Computed values

According to DFT (r2SCAN), Y7Th2C3N3F6 [P3m1] (face: (0 1 5)) has a relative area of the {015} form in the equilibrium morphology of 40 %.

At the DFT (r2SCAN) level, Hf9Hg5C8 [P-3m1] (face: (0 1 5)) shows a relative area of the {015} form in the equilibrium morphology of 38 %.